First-principles data

formula & space group & system & functional & remark & result \\
\hline
Gd2SCl4(001) slab & No. 15 & 6.8 Å film & MACE-MPA-0 (machine-learned potential) & - & surface energy σ 0.5 J m-2 \\
4H-BaCrO3 & P63/mmc & Lu substituting for Ba (site 1 of 2), 1 in 8 & r²SCAN+rVV10 & not the ground state & electronic density of states near the Fermi level (within about 0.4 eV) 0.414 states/eV per atom; spin polarization ratio near the Fermi energy 100 %; net spin magnetic moment per cell 17 μ_B; maximum spin magnetic moment on a single atom 2.342 μ_B \\
BiIn2Ag9 & No. 123 & neutral Ag vacancy (site 1 of 4), 24-atom cell, from the pure elements & HSE & doubtful: it includes the strain energy of another functional's geometry & defect formation enthalpy ΔH_f 0.6 eV \\
Ba2AuP & Fm-3m & (110) surface, 16.5 Å film & HSE & - & computed band gap E_g 0.9 eV \\